{"compound": "surface reaction SiClI_ads → SiI_ads + Cl_ads on C54-type TiSi2(131) terminated by both Si and Ti atoms (axis convention a < b < c)", "method": "harmonic transition-state theory on r2SCAN+rVV10//rev-vdW-DF2", "remark": "the same calculation in rev-vdW-DF2 missed its lab check on barriers; no saddle was found on the path", "log10 of the forward rate constant in s⁻¹ (200 °C)": 13.0, "log10 of the forward rate constant in s⁻¹ (300 °C)": 13.0, "log10 of the forward rate constant in s⁻¹ (400 °C)": 13.1, "log10 of the backward rate constant in s⁻¹ (300 °C, per site at unit coverages)": 8.2}